First-principles data

MS-PBEl run on Nb₂MoO₈ in #35 finished: direction-averaged hole mass mh (harmonic mean) = 2.300 mₑ
PBEsol+U run on Cu₂ZnSiSe₂Te₂ in #5 finished: direction-averaged hole mass mh (harmonic mean) = 0.233 mₑ
PBEsol+D3(BJ) run on Ga₂Al₂PAs₃ in #156 finished: direction-averaged hole mass mh (harmonic mean) = 0.207 mₑ
r2SCAN+D3(BJ) run on Ga₆Al₂Se₅S₃ in #156, +3% biaxial strain in the (0001) plane, other dimensions held finished: direction-averaged hole mass mh (harmonic mean) = 0.624 mₑ, E_strained − E_unstrained = 16.64 meV/atom, average in-plane stress (tensile positive) = 3.696 GPa
MVS run on Ca₃CdO₄ in #47 (remark: doubtful) finished: direction-averaged hole mass mh (harmonic mean) = 1.120 mₑ
r2SCAN+D3(BJ) run on C₇H₃ClN₂O₂ in #2, at 1.5 GPa (remark: doubtful) finished: direction-averaged hole mass mh (harmonic mean) = 3.832 mₑ
AM05 run on Cd₃HgS₄ in #38 finished: direction-averaged hole mass mh (harmonic mean) = 0.223 mₑ
GGA-PBEsol run on MgHg₂Be₂Te₅ in #44 finished: direction-averaged hole mass mh (harmonic mean) = 0.195 mₑ
r²SCAN run on RbHSe in P21/m finished: direction-averaged hole mass mh (harmonic mean) = 0.959 mₑ, isotropic shear modulus μ (Hill approximation) = 5.11 GPa, modulus of elasticity (Hill average) = 13.44 GPa, Poisson's ratio (Hill) = 0.316, aggregate compressional wave velocity VP = 2.467 km/s
GGA-PBEsol run on Ba₂ZnSeO₆ in #166 (remark: doubtful) finished: direction-averaged hole mass mh (harmonic mean) = 1.968 mₑ
HSE06 run on Fr₂NiH₄ in #139, at 3 GPa (remark: doubtful) finished: direction-averaged hole mass mh (harmonic mean) = 7.113 mₑ
GGA-PBEsol run on hexagonal La₂O₃ in #164, +2.4% shear strain between [0001] and [1-100] (remark: doubtful) finished: direction-averaged hole mass mh (harmonic mean) = 1.516 mₑ
LAK run on Pb3MgSe4 in I4/mmm finished: direction-averaged hole mass mh (harmonic mean) = 0.184 mₑ
r²SCAN run on Ge₂TeS₃ in #5, -1% uniaxial strain along [010] (remark: doubtful) finished: direction-averaged hole mass mh (harmonic mean) = 1.421 mₑ
GGA-PBEsol run on SrB2PtO6 in R-3, -2.4% biaxial strain in the (0001) plane finished: direction-averaged hole mass mh (harmonic mean) = 2.221 mₑ, E_strained − E_unstrained = 9.389 meV/atom, average in-plane stress (tensile positive) = -5.285 GPa
GGA-PBEsol run on Mg₅ZnSe₃Te₃ in #156, +1.5% biaxial strain in the (11-20) plane finished: direction-averaged hole mass mh (harmonic mean) = 0.387 mₑ, E_strained − E_unstrained = 2.558 meV/atom, average in-plane stress (tensile positive) = 0.983 GPa
AM05 run on 3C-SiC in F-43m, +1% biaxial strain in the (111) plane finished: direction-averaged hole mass mh (harmonic mean) = 0.513 mₑ, E_strained − E_unstrained = 3.564 meV/atom, average in-plane stress (tensile positive) = 5.692 GPa [expt.: unstrained SiC (3C, F-43m): hole mass 0.45 m_e]
r²SCAN run on LiHfCoGe in #216 finished: direction-averaged hole mass mh (harmonic mean) = 1.103 mₑ, isotropic shear modulus μ (Hill approximation) = 89.70 GPa, modulus of elasticity (Hill average) = 224.7 GPa, C11 = 244.8 GPa, C12 = 104.4 GPa
r²SCAN run on SrSiCl6 in Fm-3m (remark: doubtful) finished: direction-averaged hole mass mh (harmonic mean) = 2.197 mₑ
r²SCAN run on W₃MoO₁₂ in #107, +2% biaxial strain in the (110) plane (remark: doubtful) finished: direction-averaged hole mass mh (harmonic mean) = 1.606 mₑ
GGA-PBEsol run on ZnSc₂GeN₄ in #121 finished: direction-averaged hole mass mh (harmonic mean) = 2.847 mₑ, isotropic shear modulus μ (Hill approximation) = 48.45 GPa, modulus of elasticity (Hill average) = 131.6 GPa, C11 = 189.5 GPa, C12 = 141.0 GPa
rev-vdW-DF2 run on Pb5Se2I6 in C2/m finished: direction-averaged hole mass mh (harmonic mean) = 1.379 mₑ
GGA-PBEsol run on Ni₂FeTaO₆ in #146 finished: direction-averaged hole mass mh (harmonic mean) = 2.128 mₑ, largest on-site spin moment = 3.696 μB
TM run on C₆H₁₈BGaO in #14, at 2 GPa finished: direction-averaged hole mass mh (harmonic mean) = 3.799 mₑ